Task: estimate the BEEF-vdW result for Ru₇Al₂ (P3̄m1, No. 164).
Answer: computed E_gap 0.00 eV

Q: What does HSE06 give for Ag₃CuY₄Te₈ (P4̄, No. 81)?
A: The computed E_gap is 2.31 eV.

Task: estimate the rVV10 result for C₈H₇Cl₄N₂O₂ (P2₁/m, No. 11) (at 1.5 GPa).
Answer: computed E_gap 0.00 eV

Q: What does N12-SX give for CaPb2Te3 (P-3m1) (on the lattice of SrPb2Te3)?
A: The computed E_gap is 1.72 eV.

Task: estimate the HSE12 result for TaMnPd₆ (P4/mmm, No. 123) (at 10 GPa).
Answer: computed E_gap 0.00 eV

Q: What does v2-sregTM give for PdNiSn₂ (P4mm, No. 99) (+1.5% biaxial strain in the (001) plane)?
A: The computed E_gap is 0.00 eV.

Q: What does HSE06+D3(BJ) give for BiNb₂Te₃ (P3̄m1, No. 164)?
A: The computed E_gap is 0.00 eV.

Task: estimate the r2SCAN result for YFeCd₅ (P4/mmm, No. 123) (-1.6% biaxial strain in the (110) plane) (remark: not the ground state).
Answer: computed E_gap 0.00 eV

Task: estimate the PBEsol+D3 result for Mg₂PbZnTe₄ (Pm, No. 6) (+0.5% uniaxial strain along [100]).
Answer: computed E_gap 0.67 eV

Task: estimate the SOGGA11-X result for orthorhombic CsPbBr3 (Pnma) (-2.4% uniaxial strain along [010], other dimensions held).
Answer: computed E_gap 5.40 eV

Q: What does HSE06 give for Sr3Cu2Zn2As4 (P-3m1) (+2.4% biaxial strain in the (0001) plane, other dimensions held) (remark: doubtful)?
A: The computed E_gap is 0.37 eV.

Q: What does sX-LDA give for Ge₂STe₃ (P3̄m1, No. 164)?
A: The computed E_gap is 0.00 eV.

Task: estimate the rev-vdW-DF2 result for AsOFCl₂ (P2₁/c, No. 14) (at 2 GPa).
Answer: computed E_gap 2.76 eV

Task: estimate the HSE06 result for Na₃VTe₄ (R3m, No. 160).
Answer: computed E_gap 0.89 eV

Q: What does PBEsol+DMFT give for VNi₂Si₃ (Ibam, No. 72)?
A: The computed E_gap is 0.00 eV.

Task: estimate the rev-vdW-DF2 result for In2GaTeSe2 (Cm) (-1% uniaxial strain along [100]).
Answer: computed E_gap 0.18 eV